DFT results

r²SCAN+rVV10 run on C₆H₄CrErNO₆ (P2₁2₁2₁, #19) finished: density of states effective mass for electrons = 9.8 m_0, 300 K effective density of conduction-band states NC = 7.7e+20 per cm³, energy of the next conduction band above the lowest one = 0.00 eV, mh = 14 m_0, hole density-of-states effective mass = 11 m_0, Nv at 300 K = 9.1e+20 per cm³
r²SCAN+rVV10 run on Sr₂Ca₂Bi₂Se (strontium calcium bismuth selenide) (I4/mmm, #139) finished: density of states effective mass for electrons = 0.14 m_0, 300 K effective density of conduction-band states NC = 1.4e+18 per cm³, energy of the next conduction band above the lowest one = 0.26 eV, mh = 0.40 m_0, hole density-of-states effective mass = 0.80 m_0, Nv at 300 K = 1.8e+19 per cm³
r²SCAN+U run on CoBO₃ (R3̄c, #167) finished: density of states effective mass for electrons = 4.4 m_0, 300 K effective density of conduction-band states NC = 2.3e+20 per cm³, energy of the next conduction band above the lowest one = 0.53 eV, mh = 1.9 m_0, hole density-of-states effective mass = 6.5 m_0, Nv at 300 K = 4.2e+20 per cm³
r²SCAN+U run on Cs₃MoF₇ (cesium molybdenum fluoride) (P4/mbm, #127) finished: density of states effective mass for electrons = 11 m_0, 300 K effective density of conduction-band states NC = 9.2e+20 per cm³, separation between the lowest conduction band and the next one of the same spin = 0.00 eV, absolute energy difference between the majority- and minority-spin conduction band edges = 1.06 eV, hole density-of-states effective mass = 20 m_0, Nv at 300 K = 2.3e+21 per cm³